DFT results

## (100) HfF4 with one additional HfF4 unit, reaction Hf(acac)2* + F* + Hacac(g) → Hf(acac)3* + HF(g) at the added Hf atom (originally bonded to 6 F), cell area 1.52 nm²
ωB97M-V//r2SCAN+rVV10 results
remark: not checked against measurements; a state may be metastable; crowded by its periodic images
ΔE of ligand uptake: -0.48 eV

## ScF3(100) at its fivefold site, reaction Sc(NMe2)* + F* + Ga(NMe2)3(g) → Sc(NMe2)2* + GaF(NMe2)2(g) at a top Sc atom (originally bonded to 5 F), cell area 1.62 nm²
rev-vdW-DF2//r2SCAN+rVV10 results
remark: not checked against measurements; a state may be metastable
ΔE of ligand uptake: 0.90 eV

## amorphous HfO2 with 6.7×10¹⁴ F atoms/cm², reaction Hf* + F* + HCl(g) → HfCl* + HF(g) at a top Hf atom (originally bonded to 5 F and 1 O), cell area 1.19 nm²
RPBE//r2SCAN+rVV10 results
remark: not checked against measurements; one patch of a glass that a learned potential made; the surface is metastable, as it has a lower form
ΔE of ligand uptake: 0.47 eV

## α-AlF3(11-20) surface, reaction Al* + F* + Al(CH3)3(g) → Al(CH3)* + AlF(CH3)2(g) at a top Al atom (originally bonded to 5 F), cell area 1.39 nm²
RPBE//r2SCAN+rVV10 results
remark: not checked against measurements
ΔE of ligand uptake: -0.22 eV

## amorphous HfF4, reaction Hf(HCOO)* + F* + HCOOH(g) → Hf(HCOO)2* + HF(g) at a top Hf atom (originally bonded to 6 F), 1.39 nm² cell
ωB97M-V//r2SCAN+rVV10 results
remark: not checked against measurements; one site of one small amorphous model
ΔE of ligand uptake: -0.12 eV

## bare amorphous Al2O3, reaction Al(acac)2* + Hacac(g) → Al(acac)3* + H* (on O) at a top Al atom (originally bonded to 3 O), 1.11 nm² cell
RPBE//r2SCAN+rVV10 results
remark: not checked against measurements; a state may be metastable; crowded by its periodic images; one patch of a glass that a learned potential made
ΔE of ligand uptake: 0.40 eV

## HfO2(-111) (monoclinic, fluorinated surface, 18.3 F/nm²), reaction Hf(C2H5)* + F* + Zn(C2H5)2(g) → Hf(C2H5)2* + ZnF(C2H5)(g) at a top Hf atom (originally bonded to already come out onto the surface, 6.3 Å from its site, and has 6 F), with surface reconstruction, 1.31 nm² surface cell
rev-vdW-DF2//r2SCAN+rVV10 results
remark: not checked against measurements; the surface has many rebuilt forms, and lower ones may exist; the surface is metastable, as it has a lower form
ΔE of ligand uptake: 1.19 eV

## (110) MgF2, reaction Mg* + F* + Al(CH3)3(g) → Mg(CH3)* + AlF(CH3)2(g) at a top Mg atom (originally bonded to 5 F), cell area 1.58 nm²
HSE06-D3(BJ)//r2SCAN+rVV10 results
remark: not checked against measurements; a state may be metastable
ΔE of ligand uptake: 1.37 eV

## (110) ZnF2, reaction Zn* + F* + HNMe2(g) → Zn(NMe2)* + HF(g) at a top Zn atom (originally bonded to 5 F), cell area 1.65 nm²
r2SCAN+rVV10 results
remark: not checked against measurements
ΔE of ligand uptake: 0.96 eV

## clean bixbyite Y2O3(111), reaction Y* + Htfac(g) → Y(tfac)* + H* (on O) (tfac = trifluoroacetylacetonate) at a top Y atom (originally bonded to 5 O), cell area 1.94 nm²
HSE06-D3(BJ)//r2SCAN+rVV10 results
remark: not checked against measurements; a state may be metastable
ΔE of ligand uptake: -3.34 eV

## (101) surface of α-cristobalite SiO2 with 4.9 F/nm², reaction Si* + F* + Ga(NMe2)3(g) → Si(NMe2)* + GaF(NMe2)2(g) at a top Si atom (originally bonded to 3 O and 1 F), cell area 1.63 nm²
rev-vdW-DF2//r2SCAN+rVV10 results
remark: not checked against measurements
ΔE of ligand uptake: -0.08 eV

## fluorinated wurtzite ZnO(10-10) with 11.9 F/nm², reaction Zn* + F* + SiH4(g) → ZnH* + SiH3F(g) at a top Zn atom (originally bonded to 4 F and 1 O), cell area 1.34 nm²
ωB97M-V//r2SCAN+rVV10 results
remark: not checked against measurements; a state may be metastable; the surface is metastable, as it has a lower form
ΔE of ligand uptake: -0.08 eV

## bixbyite-structure In2O3(111) fluorinated to 3.4 F per nm², reaction In* + F* + HBr(g) → InBr* + HF(g) at a top In atom (originally bonded to 3 O and 3 F), cell area 1.78 nm²
ωB97M-V//r2SCAN+rVV10 results
remark: not checked against measurements
ΔE of ligand uptake: -0.60 eV

## fluorinated (110) surface of rutile SnO2 bearing 9.3 F atoms per nm², reaction Sn* + F* + Hacac(g) → Sn(acac)* + HF(g) at a top Sn atom (originally bonded to 5 O and 1 F), cell area 1.29 nm²
r2SCAN+rVV10 results
remark: not checked against measurements; sensitive to the slab's thickness
ΔE of ligand uptake: 0.04 eV

## amorphous ZrF4, reaction Zr* + F* + Sn(acac)2(g) → Zr(acac)* + SnF(acac)(g) at a top Zr atom (originally bonded to 6 F), cell area 1.39 nm²
RPBE//r2SCAN+rVV10 results
remark: not checked against measurements; one site of one small amorphous model
ΔE of ligand uptake: -0.26 eV

## GaF3(01-12) at its fivefold site, reaction Ga* + F* + Hhfac(g) → Ga(hfac)* + HF(g) at a top Ga atom (originally bonded to 5 F), cell area 2.01 nm²
rev-vdW-DF2//r2SCAN+rVV10 results
remark: not checked against measurements
ΔE of ligand uptake: -0.60 eV

## (10-14) NiCl2, reaction Ni* + Cl* + Hdmae(g) → Ni(dmae)* + HCl(g) (dmae = 2-dimethylaminoethoxide) at a top Ni atom (originally bonded to 5 Cl), cell area 1.44 nm²
ωB97M-V//r2SCAN+rVV10 results
remark: not checked against measurements
ΔE of ligand uptake: -0.83 eV

## Cu(111) carrying one adatom, reaction Cu(HCOO)* + HCOOH(g) → Cu(HCOO)2* + 0.5 H2(g) at the added Cu atom (originally bonded to 3 Cu), cell area 1.37 nm²
RPBE//r2SCAN+rVV10 results
remark: not checked against measurements; a state may be metastable
ΔE of ligand uptake: 0.07 eV

## δ-phase ZnCl2(100), reaction Zn* + PMe3(g) → Zn(PMe3)* at a top Zn atom (originally bonded to 4 Cl), cell area 1.82 nm²
ωB97M-V//r2SCAN+rVV10 results
remark: not checked against measurements
ΔE of ligand uptake: -1.06 eV

## (10-10) LaCl3, reaction La(CO)* + CO(g) → La(CO)2* at a top La atom (originally bonded to 8 Cl), cell area 1.96 nm²
HSE06-D3(BJ)//r2SCAN+rVV10 results
remark: not checked against measurements; a state may be metastable
ΔE of ligand uptake: -0.07 eV

## fluorinated β-Ga2O3(010), θ(F) = 11.6 nm⁻², reaction GaCl2* + F* + SiCl4(g) → GaCl3* + SiFCl3(g) at a top Ga atom (originally bonded to 3 F and 2 O), cell area 1.37 nm²
r2SCAN+rVV10 results
remark: not checked against measurements; a state may be metastable; the surface is metastable, as it has a lower form
ΔE of ligand uptake: 0.06 eV

## (10-14) CoCl2, reaction Co* + pyridine(g) → Co(py)* (py = pyridine) at a top Co atom (originally bonded to 5 Cl), cell area 1.49 nm²
rev-vdW-DF2//r2SCAN+rVV10 results
remark: not checked against measurements
ΔE of ligand uptake: -1.17 eV

## Ir(111) carrying one adatom, reaction Ir* + Hacac(g) → Ir(acac)* + 0.5 H2(g) at the added Ir atom (originally bonded to 3 Ir), cell area 1.59 nm²
RPBE//r2SCAN+rVV10 results
remark: not checked against measurements; its electronic state is in doubt
ΔE of ligand uptake: -1.06 eV

## (111) CaF2, reaction Ca* + F* + HBr(g) → CaBr* + HF(g) at a top Ca atom (originally bonded to 7 F), cell area 1.52 nm²
RPBE//r2SCAN+rVV10 results
remark: not checked against measurements
ΔE of ligand uptake: -0.01 eV